Calculated properties

1. gas-phase reaction RuO3 → RuO + O2: optB88-vdW//PBE0-D3(BJ) (remark: not checked against measurements; spin-orbit coupling is treated only roughly) ΔH_298K of reaction 534.3 kJ mol⁻¹
2. Cl atom elimination from Al(GeH3)Cl2 upon gas-phase electron capture to leave the Al(GeH3)Cl⁻ anion: CCSD(T)//ωB97X-D3(BJ) (remark: not checked against measurements) 0 K thermochemical limit for the reaction 2.95 eV
3. hafnium dioxide (HfO2) (space group P21/c, #14), shear along [100] on (011) with the remaining stresses relaxed, baddeleyite cell with a < b < c and β = 100°: r2SCAN meta-GGA length of the most stretched Hf–O bond at 11.4% shear strain 2.446 Å, length of the most stretched Hf–O bond at 11.8% shear strain 2.476 Å
4. MoO2Br on Mo(111): detailed balance with unit sticking on rev-vdW-DF2 (remark: this method missed its lab check on binding energies) lg(k_des/s⁻¹) at T = 200 °C -54.7, lg(k_des/s⁻¹) at T = 300 °C -41.8, lg(k_des/s⁻¹) at T = 400 °C -32.8
5. gaseous Ge(O)H, name: hydridooxogermanium: ωB97M-V//ωB97X-D3(BJ) (remark: not checked against measurements) IP_ad (cation rearranges during geometry optimization) 5.41 eV, EA (vertical) 2.01 eV, adiabatic electron affinity Eea 2.19 eV, anion VDE 2.25 eV
6. isolated Zr⁰–Hg⁰ atom pair, lowest potential curve found, separated-atom asymptote set to zero: scalar-relativistic PBE0 (remark: not checked against measurements) two-body interaction energy at 0.35 Å separation 10753.3 eV, two-body interaction energy at 0.4 Å separation 7404.5 eV, two-body interaction energy at 0.45 Å separation 5181.2 eV, two-body interaction energy at 0.5 Å separation 3686.9 eV, two-body interaction energy at 0.6 Å separation 2012.6 eV, two-body interaction energy at 0.7 Å separation 1177.6 eV
7. substitutional molybdenum on an ruthenium site in a-Ru50Ti50, avg. over sites: RPBE on r2SCAN geometries (remark: not checked against measurements; a learned potential made the glass; sites were chosen for an easy hop of the host's atom) defect-pair binding energy with a neighbouring V_Ru (positive: attractive, negative: repulsive) -0.14 eV, ΔE‡ for the hop into a neighboring Ru vacancy 0.54 eV
8. HF adsorbed on amorphous Al2O3 with 7.2 F per nm², coverage 0.90 per nm², reacted: split into F (on Al) and H (on O), 1 F-H bond opened: rev-vdW-DF2//r2SCAN+rVV10 (remark: not checked against measurements; one small patch, and a learned potential made the glass; the surface is metastable, as it has a lower form; other products may be lower) E_ads for reactive adsorption from the gas phase (negative if exothermic) -1.63 eV
9. wurtzite GaN with Zn on 16.7% of the cation sites and Ti on 16.7% of the cation sites, (0001) film at 0% biaxial strain, one quasi-random Ga32Zn8Ti8N48 cell: DFT (PBEsol) (remark: not checked against measurements) unit-cell parameter a 3.211 Å, unit-cell edge c 5.187 Å
10. Ir(CH2CHCH2)(CO)2 on Ir(211): r2SCAN+rVV10//rev-vdW-DF2 (remark: the same calculation in rev-vdW-DF2 missed its lab check) E_f (vs. Ir(s), CH4(g), H2O(g), H2(g)) 3.32 eV
11. the reaction C2* → 2 C* on Si-terminated TaSi2(10-12): RPBE//rev-vdW-DF2 (remark: the saddle has no imaginary mode on a rigid slab) transition-state energy relative to the adsorbed reactant 1.32 eV
12. gaseous SiHFClBr⁻, doublet, anion of: bromochlorofluorosilane: ωB97X-D3(BJ) Hirshfeld Nα − Nβ for the H atom 0.04, Hirshfeld Nα − Nβ for the F atom 0.03, Hirshfeld Nα − Nβ for the Cl atom 0.16, Hirshfeld Nα − Nβ for the Br atom 0.20
13. diffusion of the Ni vacancy along the coincidence interface of NiAl(110) with Ta-terminated WC-type TaN(0001), coincidence-site match of 13:20 surface cells, θ = 16.1°, TaN strain 1.5%, -0.6%: RPBE (remark: the same calculation in r2SCAN missed its lab check; an idealized interface; may depend on the cell's width) defect segregation energy with respect to bulk NiAl (negative = bound) -0.39 eV
14. the CsCl-type RuAl(110) / 7.9 H atoms per nm² / CsCl-type RuAl(110) junction, listed from the bottom up, close-packed rows parallel: DFT (PBEsol) (remark: the same calculation in r2SCAN missed its lab check; an idealized interface) work of separation at the weakest cut 3.69 J/m²
15. gaseous Ru(CO)4(PMe3): PBE0-D3(BJ) dipole moment μ 5.46 D, highest occupied molecular orbital (HOMO) energy -6.27 eV, theoretical energy difference between the LUMO and the HOMO 5.54 eV, zero-point vibrational correction 388.9 kJ mol⁻¹, molar entropy under standard conditions of pressure, 298 K 539 J/(mol K), ω of the strongest IR band (harmonic) 2044 cm-1
16. hydroxylated m-ZrO2(-111), bridging OH coverage 4.5 nm⁻², reaction O-H* + MoCl5 → O-MoCl4* + HCl at a full inhibitor layer of bis(dimethylamino)dimethylsilane (bound by SiMe2(NMe2)2 + H* → SiC4H12N* + C2H7N; 2.3 per nm²), less one molecule per cell,, slab cell with a surface area of 1.33 nm²: r2SCAN+rVV10 reacting H-Cl distance at the transition state 1.49 Å, reacting Mo-O distance at the transition state 1.79 Å, reacting O-H distance at the transition state 1.28 Å, reacting Mo-Cl distance at the transition state 2.75 Å
17. perovskite CaTiO3 with 3 Y for Ca and 3 Al for Ti in 8 formula units, one quasi-random cell, stress-free: DFT-LDA (remark: not checked against measurements; the perovskite cell's tilts and polarity may come from its cation order) formation energy relative to 0.625 perovskite CaTiO3 + 0.375 perovskite YAlO3 42.2 meV per formula unit
18. Hf(OMe)4 adsorbed on Ru(0001), with a quarter layer of O in hcp hollows (2×2), molecularly adsorbed at 0.99 per nm²: r2SCAN+rVV10 E_def(surface) 0.37 eV, deformation energy of the adsorbate 1.77 eV, interaction energy between the distorted adsorbate and distorted surface -5.02 eV, non-local van der Waals contribution to the adsorption energy -1.01 eV
19. Si(100)-(2×1):Cl with one Cl per dimer atom, etch step (*Si)2(*SiCl)SiCl + Br2(g) → (*Si)2SiBrCl + *SiBrCl (Br2 breaking the Si-Si dimer bond), 1.18 nm² slab model: transition-state theory on RPBE//r2SCAN+rVV10 (remark: r2SCAN+rVV10 missed its lab check on barriers; a lower path may exist) log₁₀[r(1 Torr, 25 °C)/s⁻¹] for reaction from the gas phase (r per free site) -21.6, log₁₀[r(1 Torr, 250 °C)/s⁻¹] for reaction from the gas phase (r per free site) -11.4, log₁₀[r(1 Torr, 600 °C)/s⁻¹] for reaction from the gas phase (r per free site) -5.9
20. CsCl-type RuSi(110) slab with Ru/Si termination and a N(CH3)2 adsorbate layer, lateral cell area: 0.97 nm²: rev-vdW-DF2 (remark: not checked against measurements; the surface itself rearranges; a forced packing, past saturation) coverage-dependent average formation energy per adsorbate, θ = 7.2 nm⁻², relative to CH4, NH3 and H2 in the gas phase 2.82 eV
21. Zr-doped InGaZnO4 (R3m, 11.1% of Zn sites substituted, 1.4×10²¹ cm⁻³), Ga and Zn occupying separate layers, ordered neutral dopants, lattice vectors from the r2SCAN-relaxed undoped crystal: r2SCAN meta-GGA (remark: not checked against measurements) average linear lattice strain if the cell were allowed to relax 0.728 %, relative change in lattice parameter c on relaxing the cell 1.132 %, lattice strain perpendicular to the c axis upon cell relaxation 0.525 %, linear lattice dilation per unit dopant density 5.34 Å3, theoretical bandgap variation arising from impurity-induced lattice strain alone -0.094 eV
22. Hf-substituted perovskite SrTiO3 (1 Hf on Ti sites per 4 formula units), (001)-oriented film fully strained on SrVO3, P4 symmetry, pseudocubic axes a ≤ b: DFT-LDA (remark: not checked against measurements; for one orientation of the dopants) cell parameter a 3.776 Å, b-axis length 3.776 Å, cell parameter along the c axis 4.039 Å, V per formula unit 57.60 Å3, avg. ∠M–X–M (X = anion linking MX₆ octahedra) 165.0 degrees
23. a-SiO2 (4.1 OH/nm²), H2 adsorbed on a full inhibitor layer of HCOOH (bound by HCOOH + OH* → CHO2* + H2O; 4.1 per nm²), 1.45 nm² surface unit cell, gas-phase pressure of 10 Pa: transition-state theory on optB88-vdW//r2SCAN+rVV10 (remark: r2SCAN+rVV10 missed its lab check on layers' densities and losses; one patch of a glass that a learned potential made; the slab has a lower form) log₁₀ of the equilibrium fractional surface coverage of the undissociated molecule at 250 °C, reactions excluded -7.1
24. Si3N4(10-10) (β phase, NH2: 4.5 nm⁻², NH: 4.5 nm⁻²), C atom (in C3H9Si; bonded to 3 H and Si; one of 3 alike) of the adsorbed product of the step N-H* + SiMe3(NMe2) → N-SiMe3* + HNMe2, at a coverage of 0.76/nm²: r2SCAN on r2SCAN+rVV10 geometries (remark: the product may have lower forms) ground-state partial charge on C from Bader analysis -0.72 e, final-state Bader charge of C, including the core-hole charge -1.37 e, ΔN_Bader of the adsorbate (core-hole state minus ground state, overestimates charge transfer) 0.11, CLS_max − CLS_min for C 1s over like atoms (initial state) 0.08 eV